DFT results

* N(Si)2 dangling-bond defect near the interfaces of Si₃N₄ with the polar faces of GaN, 2.7 Å into the amorphous Si3N4 from interface 1, the Ga face, (0001), of GaN against Si3N4, total charge 0, reaction: N• + H2 → N-H + H: DFT (r2SCAN) (remark: one path at one site in one model; not checked against measurements) reaction energy ΔEr with non-interacting reactants and non-interacting products 0.04 eV
* tetragonal germanium(IV) oxide, barium substituting for germanium (BaGe): DD-RSH-CAM (remark: not converged with the cell's size; the host's gap may be too wide) (+1/0) defect level above the top of the valence band 1.28 eV, (+1/0) defect level below the bottom of the conduction band 3.91 eV
* 3C-gallium monophosphide, interstitial boron atom (Bᵢ): DD-RSH-CAM (remark: a charge may not be stable; a lower state may be missing; this method missed its lab check) (+3/+1) defect level above the top of the valence band 0.19 eV, (+3/+1) defect level below the bottom of the conduction band 2.12 eV
* wurtzite AlN in P63mc, Ge on Al's site next to Si on Al's site, charge -2, atom: Si with 4 N at 1.65 to 1.81 Å, part of the defect: DFT (r2SCAN) ground-state Bader charge of Si 3.04 e
* bond scission in HCOOH* to give HCO* and OH* on Mo(110) with a pre-existing (CH₃)₃CN adlayer of density 2.9 nm⁻², 1.75 nm² cell: harmonic transition-state theory on optB88-vdW//rev-vdW-DF2 (remark: the same calculation in rev-vdW-DF2 missed its lab check on clean surfaces' barriers; any barrier to entering the layer is left out) log10(reaction probability per collision from the gas) at 300 °C, site blocking by the layer ignored 0.0
* gallium mononitride in P6₃mc, F substituting for N at an a-type threading edge dislocation (TED), Burgers vector 1/3⟨11-20⟩, line along [0001], glide plane (1-100), core structure: 5/7 ring, one defect per 10.4 Å of line: DFT (r2SCAN) nearest-neighbor distance of F at the dislocation core, charge state 0 1.93 angstrom, net atomic charge of F at the dislocation core from Löwdin population analysis, charge state 0 -0.39 e, distance r from the core center, most stable site, charge state 0 1.4 angstrom, excess Voronoi volume of its most stable site in the clean dislocation core, for charge state 0 -3.5 %
* beta-trisilicon tetranitride, interstitial iridium atom (Irᵢ), charge 0, spin 1/2, about C1 symmetry, nucleus: Si with 4 N at 1.73 to 1.75 Å, 3.18 Å from the atom with the most spin: DD-PBE0 on HSE06 geometries (remark: the isotropic part lacks core polarization) isotropic HFCC of ²⁹Si 1.83 MHz, b(²⁹Si) (A∥ = a + 2b) -0.47 MHz
* wurtzite Al₀.₇₅Sc₀.₂₅N doped with Hf (6.25% of cation sites), charge-compensated by cation vacancies (2.08% of cation sites), (0001) film at -1% biaxial strain, one quasi-random Al32Sc12Hf3N48 cell, lowest unconstrained path found for polarization reversal in 48 formula units: r²SCAN+rVV10 transition-state cell volume normalized per cation site 22.69 Å3, c/a ratio at the saddle point 1.539, computed Eg (at the transition state) 2.74 eV
* α-cristobalite SiO₂(101) surface with 4.9 single silanol groups per nm², band of the rock of CH2 bonded to C and N (mixed with the rock of CH2 bonded to two C; the highest in wavenumber of 4 such; one mode per cell) at the reacting site after the step O-H* + SiMe3(NC4H8) → O-SiMe2(NC4H8)* + CH4, 1.6 nm² cell: DFT-PBEsol (remark: not checked against measurements; the product may have lower forms) IR intensity per cell with the field normal to the surface 0.0 km/mol
* cassiterite (tin(IV) oxide), scandium substituting for tin (ScSn), in its lowest form at each charge: hybrid DFT (HSE06) (remark: the supercell may bias an open shell's anisotropy; not checked against measurements) CTL (0/-1) referenced to the valence band edge, cell volume changed hydrostatically by -1.5% 0.566 eV, CTL (0/-1) referenced to the valence band edge, cell volume changed hydrostatically by +1.5% 0.594 eV, Fermi level above EV at which the stable charge state changes between 0 and -1, with -2% biaxial strain in the (001) plane 0.569 eV, Fermi level above EV at which the stable charge state changes between 0 and -1, with +2% biaxial strain in the (001) plane 0.605 eV, (0/-1) charge transition level above the VBM at -1% strain under uniaxial stress along [100] 0.581 eV, (0/-1) charge transition level above the VBM at +1% strain under uniaxial stress along [100] 0.584 eV
* elemental ruthenium in P6₃/mmc, carbon–vacancy defect pair (Cᵢ–V_{Ru}): r²SCAN + defect scattering theory isotropic average of the dilute-limit defect resistivity per at.% 8.35 μΩ cm per at.%, a-axis residual resistivity per atomic percent in the dilute limit 8.85 μΩ cm per at.%, c-axis residual resistivity per atomic percent in the dilute limit 7.36 μΩ cm per at.%
* isolated Co adatom at the A step of stepped Os(0001) (square microfacet): r²SCAN+rVV10 step attachment energy at the ascending step edge, relative to the terrace (negative if bound to the step) -1.187 eV
* ferroelectric orthorhombic hafnium(IV) oxide, carbon–magnesium defect pair (CO–MgHf), charge +1, at a 3-fold site of O, C1 symmetry: HSE06 at r²SCAN's lattice ⟨d(C–O)⟩ over 2 O neighbors of the defect C 1.394 angstrom
* atomic N adsorbed on fluorinated α-Al2O3(0001), with 5.1 terminal F and 5.1 bridging F per nm², coverage 0.73 per nm²: r²SCAN+rVV10 (remark: a bond of the surface opens) d_min(N_ads-Al_surf) 1.89 angstrom, d_min(N_ads-O_surf) 1.45 angstrom
* Si adatom on the C49-type ZrSi₂(130) surface terminated by Si atoms, ideal cut, lowest-energy termination: RPBE (remark: the same calculation in r2SCAN missed its lab check on pure metals' adatoms; a lower path may exist; this ideal face wouldn't be stable in equilibrium) migration energy along [001] 0.78 eV, migration barrier perpendicular to [001] 1.21 eV, Em across [001] (from the lowest metastable state on the path) 1.16 eV
* monoclinic (P21/c) HfO₂ with S on 6.25% of the anion sites, stress-free, Hf32O60S4 cell: HSE06 on r²SCAN+rVV10 geometries (remark: not checked against measurements) total energy relative to the ferroelectric orthorhombic phase (Pca21) -83.4 meV per formula unit
* uncovered, distorted (100) face of TaN in its cubic phase, surface Ta atom (bonded to 5 N, and to O of the adsorbate; 0.6 Å below the adsorbate-free surface's top heavy atom; one of 4 alike) beside intact adsorbed dicobalt hexacarbonyl tert-butylacetylene, coverage 0.65 per nm²: PBEsol ΔSCF on r²SCAN+rVV10 geometries (remark: its lab check passed, but had no case like this; the thin slab distorts; the surface is metastable, as it has a lower form; a lower magnetic state wasn't used; partly dissociated, with a bond stretched by over 18%; the slab is probably too thin, so it may be 0.4 eV off; its calibration, in a metal, may not carry over) Ta 4f7/2 BE (vs. EF, one-point calibration to experiment) 23.88 eV
* beta-gallium sesquioxide in C2/m, zinc–zinc defect pair (ZnGa–ZnGa), charge -1, spin 1/2, on the Ga site with 4 O at a mean 1.84 Å and the Ga site with 4 O at a mean 1.84 Å, about Cs symmetry, nucleus: Ga with 6 O at 1.95 to 2.02 Å, 3.46 Å from the atom with the most spin: DD-PBE0 on HSE06 geometries (remark: the isotropic part lacks core polarization) ⁶⁹Ga isotropic hyperfine coupling -6.92 MHz, dipolar hyperfine coupling T(⁶⁹Ga) (A∥ = A_iso + 2T) 0.43 MHz
* Ti₂AlC in P6₃/mmc, MAX-phase structure, in shear on (10-10) along [-12-10], other stresses relaxed: DFT (r2SCAN) Cauchy shear stress τ under 1.4% shear deformation 1.81 GPa, Cauchy shear stress τ under 3.5% shear deformation 4.50 GPa, Cauchy shear stress τ under 7% shear deformation 8.85 GPa, Cauchy shear stress τ under 10.5% shear deformation 12.9 GPa, Cauchy shear stress τ under 14% shear deformation 16.4 GPa, Cauchy shear stress τ under 17.5% shear deformation 19.0 GPa
* adsorbed SiF + adsorbed H → adsorbed HF + adsorbed Si over Ir(100): harmonic transition-state theory on RPBE//rev-vdW-DF2 log10 k_fwd (s⁻¹ per site, unit coverages) at 200 °C -10.9, log10 k_fwd (s⁻¹ per site, unit coverages) at 300 °C -6.7, log10 k_fwd (s⁻¹ per site, unit coverages) at 400 °C -3.7, log10 of the reverse rate constant in s⁻¹ at 300 °C, per site at unit coverages 8.8
* initially bare Rh(100), after adsorbing 10.5 Br per nm², reaction HBr(g) → Br(surface) + 1/2 H2(g), 1.15 nm² cell: RPBE//r²SCAN+rVV10 (remark: r2SCAN+rVV10 missed its lab check; a rebuilt layer, which a real surface needn't reach; r2SCAN+rVV10's magnetism here may be an artefact) mean differential reaction energy over the range from zero to this coverage -0.55 eV
* hafnon (hafnium(IV) silicate), nitrogen–nitrogen defect pair (NO–NO), charge -1, spin 1/2, about C1 symmetry, nucleus: Hf with 7 O at 2.11 to 2.29 Å and 1 N at 2.14 Å, 2.14 Å from the atom with the most spin: PBEsol on HSE06 geometries (remark: this charge is never the stable one) N↑ − N↓ in the atom's Voronoi cell 0.005 electrons
* diamond cubic elemental silicon in Fd-3m, carbon–indium defect pair (CSi–InSi), charge 0, spin 1/2, about Cs symmetry, nucleus: Si with 3 Si at 2.33 to 2.35 Å and 1 In at 2.56 Å, 4.05 Å from the atom with the most spin: DD-PBE0 on HSE06 geometries (remark: the cell is far too small for this state; the isotropic part lacks core polarization) isotropic HFCC of ²⁹Si 3.51 MHz, b(²⁹Si) (A∥ = a + 2b) -1.62 MHz
* N₂ adsorbed on fluorinated bixbyite Y₂O₃(111) with 3.1 bridging F per nm², coverage 0.52 per nm², intact: r²SCAN+rVV10 net QTAIM charge of the adsorbate -0.01 e, change in vacuum level on adsorption -0.05 eV